## 3C-SiC [F-43m], Sc on Si's site, 3C polytype, charge 0, spin 1/2, about C3v symmetry, nucleus: C with 4 Si at 1.88 to 1.89 Å, 2.82 Å from the atom with the most spin, mean of 3 alike
r2SCAN on HSE06 geometries results
remark: in a test radical the isotropic part was over 25% off the all-electron value
¹³C Fermi contact term a: 14.7 MHz
¹³C anisotropic hyperfine parameter b (A∥ = a + 2b): 6.81 MHz

## C [Fd-3m], Mg on C's site next to interstitial H, charge +1, spin 1, about C3v symmetry, nucleus: C with 4 C at 1.52 to 1.55 Å, 2.28 Å from the atom with the most spin, mean of 6 alike
r2SCAN on HSE06 geometries results
remark: in a test radical the isotropic part was over 25% off the all-electron value
¹³C Fermi contact term a: 14.4 MHz
¹³C anisotropic hyperfine parameter b (A∥ = a + 2b): 2.86 MHz